DFT results

[CCSD(T)//ωB97X-D3(BJ)] BH⁺ formation from gas-phase BHBr (e⁻ + BHBr → BH⁺ + Br + 2e⁻) (remark: not checked against measurements): thermochemical reaction threshold ΔE(0 K) = 13.27 eV